First-principles data

Compound	Symmetry	Method	Compression modulus [GPa]	expt.
LaSi2TaO8	I-4m2	DFT-PBEsol	194	-
ZnO	F-43m	PET-OMAD-S+D3(BJ) (machine-learned potential)	149	ZnO (wurtzite, P63mc): bulk modulus = 139.4 GPa
3C-SiC	F-43m	DFT (LDA)	227	bulk modulus = 220 GPa (β)
NbYO4	P2_1	SevenNet-0 (machine-learned potential)	142	-
Cd2NF	R-3m	AM05	97	-
Zn2Cs2Cl3Br3	P-6m2	PET-OMAD-S (machine-learned potential)	16	-
HgPb3SeTe3	Amm2	MACE-MPA-0 (machine-learned potential)	22	-
CuInSSe	R3m	DFT-PBE	52	-